| Crystal | Symmetry | System | Functional | Remark | Result |
|---|---|---|---|---|---|
| reaction RhF6* + H* → RhF5* + HF* on Si-terminated MnP-type RhSi(011) (axes b < a < c) precovered with 12.6 H per nm² | - | lateral cell area: 1.58 nm² | harmonic transition-state theory on r²SCAN+rVV10//rev-vdW-DF2 | the same calculation in rev-vdW-DF2 missed its lab check on clean surfaces' barriers; it may split as it lands; the layer rearranges into a higher form than its reference, and a lower one may exist; only an estimate, as no saddle converged; may be too fast, as any rise to the separated fragments isn't counted | log10 of the forward rate constant in s⁻¹ (200 °C, per site at unit coverages) -1.6; log10 of the forward rate constant in s⁻¹ (300 °C, per site at unit coverages) 1.0; log10 of the forward rate constant in s⁻¹ (400 °C, per site at unit coverages) 2.9 |
| Ru | P6$_3$/mmc | substitutional Cu-S pair (both on Ru sites), 96-site cell, d$_{pair}$ = 2.99 Å, site-to-site distance 2.65 Å, 2 host neighbors in common | PBEsol on rescaled r²SCAN geometries | the same calculation in r2SCAN missed its lab check on indium's pairs in Cu and Ag | binding energy (positive if they attract) 0.387 eV |
| aqueous species Ge(C$_6$H$_5$O$_7$)⁻ | - | trigonal pyramidal, singlet, ligand bound by 1 alcohol O and 2 carboxyl O, protonated at carboxyl O; ligand, in any protonation state: citrate | B3LYP-D4/C-PCM with 12 explicit outer waters | - | mean bond length from Ge to the ligand's alcohol O 1.917 Å; mean bond length from Ge to the ligand's carboxyl O 2.008 Å; number of hydrogen bonds donated to the outer waters 0.00; number of hydrogen bonds accepted from the outer waters 9 |
| surface-bound AlClI$_2$ on aluminum-terminated NiAl(100) | - | - | detailed balance with unit sticking on rev-vdW-DF2 | this method missed its lab check on binding energies; some starts fell apart, so it may be short-lived | log10 of the desorption rate constant in s⁻¹ (200 °C) -14.5; log10 of the desorption rate constant in s⁻¹ (300 °C) -9.1; log10 of the desorption rate constant in s⁻¹ (400 °C) -5.2 |